{"compound": "polar orthorhombic (Pca21) ZrO2 with Ge on 6.25% of the cation sites", "system": "clamped to the polar phase's (001) plane at -1% biaxial strain, in its own lowest orientation, one quasi-random Zr30Ge2O64 cell", "method": "PBEsol", "remark": "not checked against measurements", "energy relative to the polar Pca21 film [meV per formula unit]": 0.0}
{"compound": "Sr-doped m-ZrO2 (P21/c), 3.12 cat% Sr, with 1.56% compensating O vacancies", "system": "Zr31SrO63 SQS supercell, one configuration, matched to the polar phase's (001) plane at -1% biaxial strain, own lowest-energy orientation", "method": "HSE06 on r2SCAN+rVV10 geometries", "remark": "not checked against measurements", "energy relative to the polar Pca21 film [meV per formula unit]": -37.4}
{"compound": "Y-doped m-Hf0.5Zr0.5O2 (P21/c), 6.25 cat% Y, with 1.56% compensating O vacancies", "system": "Hf15Zr15Y2O63 SQS supercell, one configuration, matched to the polar phase's (001) plane at -3% biaxial strain, own lowest-energy orientation", "method": "PBEsol", "remark": "not checked against measurements", "energy relative to the polar Pca21 film [meV per formula unit]": -27.2}
{"compound": "t-phase HfO2 (space group P42/nmc) with 6.25 cation% Si", "system": "Hf30Si2O64 SQS supercell, one configuration, matched to the polar phase's (001) plane at +1% biaxial strain, own lowest-energy orientation", "method": "HSE06 on r2SCAN+rVV10 geometries", "remark": "the same calculation in r2SCAN+rVV10 missed its lab check; the polar phase is strongly distorted; the tetragonal cell is distorted, and is tetragonal only on average", "energy relative to the polar Pca21 film [meV per formula unit]": -19.6}
{"compound": "tetragonal P42/nmc ZrO2", "system": "epitaxial constraint: polar phase (111), biaxial strain 0%, orientation chosen by lowest energy for this phase", "method": "r²SCAN", "remark": "the same calculation in r2SCAN+rVV10 missed its lab check", "energy relative to the polar Pca21 film [meV per formula unit]": 31.0}
{"compound": "antipolar orthorhombic (Pbca) ZrO2 with Y on 6.25% of the cation sites and compensating vacancies on 1.56% of the O sites", "system": "clamped to the polar phase's (111) plane at -2% biaxial strain, in its own lowest orientation, one quasi-random Zr30Y2O63 cell", "method": "LDA", "remark": "not checked against measurements", "energy relative to the polar Pca21 film [meV per formula unit]": -8.9}
{"compound": "Ce-doped monoclinic HfO2 (P21/c) with 6.25% of cation sites substituted", "system": "Hf30Ce2O64 SQS supercell, one configuration, matched to the polar phase's (111) plane at -1% biaxial strain, own lowest-energy orientation", "method": "PBEsol", "remark": "not checked against measurements; the monoclinic phase is strongly distorted", "energy relative to the polar Pca21 film [meV per formula unit]": 24.2}
{"compound": "scandium-doped Hf0.5Zr0.5O2, antipolar orthorhombic phase (Pbca), 6.25% of cation sites doped, 1.56% of oxygen sites vacant as compensation", "system": "Hf15Zr15Sc2O63 SQS supercell, one configuration, matched to the polar phase's (111) plane at -3% biaxial strain, own lowest-energy orientation", "method": "HSE06 on r2SCAN+rVV10 geometries", "remark": "not checked against measurements", "energy relative to the polar Pca21 film [meV per formula unit]": -14.2}
{"compound": "polar orthorhombic (Pca21) Hf0.5Zr0.5O2 with Ti on 6.25% of the cation sites", "system": "clamped to the polar phase's (111) plane at -1% biaxial strain, in its own lowest orientation, one quasi-random Hf15Zr15Ti2O64 cell", "method": "r2SCAN+rVV10", "remark": "not checked against measurements", "energy relative to the polar Pca21 film [meV per formula unit]": 0.0}
{"compound": "O-deficient antipolar orthorhombic (Pbca) Hf0.5Zr0.5O2 with 1.56% of the O sites vacant, uncompensated", "system": "Hf16Zr16O63 SQS supercell, one configuration, matched to the polar phase's (001) plane at -2% biaxial strain, own lowest-energy orientation", "method": "PBEsol", "remark": "not checked against measurements", "energy relative to the polar Pca21 film [meV per formula unit]": -43.0}
{"compound": "ZrO2 (Pca2₁) doped with Ti at 6.25% of the cation sublattice", "system": "Zr30Ti2O64 SQS supercell, one configuration, matched to the polar phase's (111) plane at -2% biaxial strain, own lowest-energy orientation", "method": "r²SCAN", "remark": "not checked against measurements", "energy relative to the polar Pca21 film [meV per formula unit]": -0.4}
{"compound": "non-polar orthorhombic HfO2 (space group Pbcn) doped with 3.12 cat.% Mg and charge-balanced by oxygen vacancies on 1.56% of oxygen sites", "system": "Hf31MgO63 SQS supercell, one configuration, matched to the polar phase's (001) plane at -3% biaxial strain, own lowest-energy orientation", "method": "LDA", "remark": "not checked against measurements", "energy relative to the polar Pca21 film [meV per formula unit]": 70.4}
{"compound": "t-phase HfO2 (space group P42/nmc) with 6.25 cation% Ti", "system": "Hf30Ti2O64 SQS supercell, one configuration, matched to the polar phase's (111) plane at 0% biaxial strain, own lowest-energy orientation", "method": "PBEsol", "remark": "the same calculation in r2SCAN+rVV10 missed its lab check", "energy relative to the polar Pca21 film [meV per formula unit]": 52.5}
{"compound": "calcium-doped Hf0.5Zr0.5O2, antipolar orthorhombic phase (Pbca), 3.12% of cation sites doped, 1.56% of oxygen sites vacant as compensation", "system": "Zr16Hf15CaO63 SQS supercell, one configuration, matched to the polar phase's (111) plane at -3% biaxial strain, own lowest-energy orientation", "method": "LDA", "remark": "not checked against measurements", "energy relative to the polar Pca21 film [meV per formula unit]": -23.3}
{"compound": "antipolar orthorhombic (Pbca) HfO2", "system": "clamped to the polar phase's (111) plane at 0% biaxial strain, in its own lowest orientation", "method": "LDA", "remark": "not checked against measurements", "energy relative to the polar Pca21 film [meV per formula unit]": -18.1}
{"compound": "Pca2₁ HfO2 with an uncompensated oxygen-vacancy concentration of 1.56% of the O sublattice", "system": "pseudomorphic to the polar phase's (001) plane biaxially strained by -2%, adopting its own minimum-energy orientation, Hf32O63 cell", "method": "PBEsol", "remark": "not checked against measurements", "energy relative to the polar Pca21 film [meV per formula unit]": -21.6}
{"compound": "Mg-doped m-Hf0.5Zr0.5O2 (P21/c), 3.12 cat% Mg, with 1.56% compensating O vacancies", "system": "Zr16Hf15MgO63 SQS supercell, one configuration, matched to the polar phase's (111) plane at 0% biaxial strain, own lowest-energy orientation", "method": "r²SCAN", "remark": "not checked against measurements; the monoclinic phase is strongly distorted", "energy relative to the polar Pca21 film [meV per formula unit]": 28.6}
{"compound": "antipolar Pbca-Hf0.5Zr0.5O2 with 6.25% of the host cations replaced by cerium", "system": "Hf15Zr15Ce2O64 SQS supercell, one configuration, matched to the polar phase's (111) plane at -3% biaxial strain, own lowest-energy orientation", "method": "PBEsol", "remark": "not checked against measurements", "energy relative to the polar Pca21 film [meV per formula unit]": -11.1}
{"compound": "tetragonal (P42/nmc) ZrO2 with Ba on 3.12% of the cation sites and compensating vacancies on 1.56% of the O sites", "system": "clamped to the polar phase's (001) plane at -3% biaxial strain, in its own lowest orientation, one quasi-random Zr31BaO63 cell", "method": "r²SCAN", "remark": "the same calculation in r2SCAN+rVV10 missed its lab check", "energy relative to the polar Pca21 film [meV per formula unit]": 7.8}
{"compound": "yttrium and tantalum co-doped ZrO2, antipolar orthorhombic phase (Pbca), at 6.25% and 6.25% of cation sites, respectively", "system": "Zr28Y2Ta2O64 SQS supercell, one configuration, matched to the polar phase's (001) plane at +2% biaxial strain, own lowest-energy orientation", "method": "PBEsol", "remark": "not checked against measurements", "energy relative to the polar Pca21 film [meV per formula unit]": -16.0}
{"compound": "calcium-doped ZrO2, antipolar orthorhombic phase (Pbca), 3.12% of cation sites doped, 1.56% of oxygen sites vacant as compensation", "system": "Zr31CaO63 SQS supercell, one configuration, matched to the polar phase's (001) plane at 0% biaxial strain, own lowest-energy orientation", "method": "HSE06 on r2SCAN+rVV10 geometries", "remark": "not checked against measurements", "energy relative to the polar Pca21 film [meV per formula unit]": -4.6}
{"compound": "antipolar orthorhombic (Pbca) ZrO2 with Al on 6.25% of the cation sites and compensating vacancies on 1.56% of the O sites", "system": "clamped to the polar phase's (111) plane at +2% biaxial strain, in its own lowest orientation, one quasi-random Zr30Al2O63 cell", "method": "LDA", "remark": "not checked against measurements; the polar phase is strongly distorted", "energy relative to the polar Pca21 film [meV per formula unit]": 31.0}
{"compound": "antipolar Pbca-ZrO2 with 6.25% of the host cations replaced by cerium", "system": "Zr30Ce2O64 SQS supercell, one configuration, matched to the polar phase's (111) plane at +2% biaxial strain, own lowest-energy orientation", "method": "HSE06 on r2SCAN+rVV10 geometries", "remark": "not checked against measurements", "energy relative to the polar Pca21 film [meV per formula unit]": 5.9}
{"compound": "Hf0.5Zr0.5O2 (Pca2₁) doped with Si at 6.25% of the cation sublattice", "system": "Hf15Zr15Si2O64 SQS supercell, one configuration, matched to the polar phase's (111) plane at -2% biaxial strain, own lowest-energy orientation", "method": "r²SCAN", "remark": "not checked against measurements", "energy relative to the polar Pca21 film [meV per formula unit]": 0.0}
{"compound": "lanthanum-doped Hf0.5Zr0.5O2, antipolar orthorhombic phase (Pbca), 6.25% of cation sites doped, 1.56% of oxygen sites vacant as compensation", "system": "Hf15Zr15La2O63 SQS supercell, one configuration, matched to the polar phase's (111) plane at 0% biaxial strain, own lowest-energy orientation", "method": "LDA", "remark": "not checked against measurements", "energy relative to the polar Pca21 film [meV per formula unit]": -9.7}
{"compound": "Ca-doped m-HfO2 (P21/c), 3.12 cat% Ca, with 1.56% compensating O vacancies", "system": "Hf31CaO63 SQS supercell, one configuration, matched to the polar phase's (001) plane at 0% biaxial strain, own lowest-energy orientation", "method": "r²SCAN", "remark": "not checked against measurements", "energy relative to the polar Pca21 film [meV per formula unit]": -46.5}
{"compound": "antipolar orthorhombic (Pbca) HfO2 with Ba on 3.12% of the cation sites and compensating vacancies on 1.56% of the O sites", "system": "clamped to the polar phase's (111) plane at -3% biaxial strain, in its own lowest orientation, one quasi-random Hf31BaO63 cell", "method": "LDA", "remark": "not checked against measurements", "energy relative to the polar Pca21 film [meV per formula unit]": -37.6}
{"compound": "antipolar orthorhombic (Pbca) HfO2 with Sr on 3.12% of the cation sites and compensating vacancies on 1.56% of the O sites", "system": "clamped to the polar phase's (111) plane at -2% biaxial strain, in its own lowest orientation, one quasi-random Hf31SrO63 cell", "method": "HSE06 on r2SCAN+rVV10 geometries", "remark": "not checked against measurements", "energy relative to the polar Pca21 film [meV per formula unit]": -24.1}
{"compound": "t-phase Hf0.5Zr0.5O2 (space group P42/nmc) with 6.25 cation% Ge", "system": "Hf15Zr15Ge2O64 SQS supercell, one configuration, matched to the polar phase's (111) plane at -1% biaxial strain, own lowest-energy orientation", "method": "LDA", "remark": "the same calculation in r2SCAN+rVV10 missed its lab check; the tetragonal cell is distorted, and is tetragonal only on average", "energy relative to the polar Pca21 film [meV per formula unit]": -14.0}
{"compound": "Al-doped m-HfO2 (P21/c), 6.25 cat% Al, with 1.56% compensating O vacancies", "system": "Hf30Al2O63 SQS supercell, one configuration, matched to the polar phase's (111) plane at +1% biaxial strain, own lowest-energy orientation", "method": "PBEsol", "remark": "not checked against measurements; the monoclinic phase is strongly distorted", "energy relative to the polar Pca21 film [meV per formula unit]": 25.8}
{"compound": "Gd-doped polar orthorhombic ZrO2 (Pca2₁) with Gd on 6.25% of cation sites and charge-compensating vacancies on 1.56% of O sites", "system": "Zr30Gd2O63 SQS supercell, one configuration, matched to the polar phase's (001) plane at -2% biaxial strain, own lowest-energy orientation", "method": "r²SCAN", "remark": "not checked against measurements", "energy relative to the polar Pca21 film [meV per formula unit]": -24.3}